When ordered Cs0.5Rb0.5CN (space group Pm, No. 6) (superlattice with a 1 + 1 repeat) is calculated with DFT-HSE06, the absorption edge at α = 10 μm⁻¹ is 7.462 eV, the R at 589 nm is 4.811 %, the n(589 nm) is 1.562, the extinction coefficient at 589 nm is 0.000, the n(193 nm) is 1.780 and the extinction coefficient at 193 nm is 0.000.